DFT results

According to DFT (PBEsol), Co$_{4}$Fe (space group C2/m) (uniaxial [100] strain of +2%) has a maximum first-shell Fe–neighbour separation r$_{max}$ of 2.508 Å and a mean strain normal to the load axis of -0.498 %.

At the DFT (PBE) level, Ni$_{3}$Co$_{3}$Fe$_{2}$ (space group Pmmm) (uniaxial [100] strain of -1.2%) shows a maximum first-shell Fe–neighbour separation r$_{max}$ of 2.523 Å and a mean strain normal to the load axis of 0.496 %.